When a free film of θ (C2/m) Al2O3 (with water at a chemical potential of -1.0 eV from a free molecule's energy at 0 K, from bulk and surface energies alone) is calculated with PBEsol on r²SCAN+rVV10 geometries (remark: the same calculation in r2SCAN+rVV10 missed its lab check; rough under about 2 nm), the thickness below which it is more stable than the α (corundum, R-3c) phase (at that phase's density) is 0.53 nm.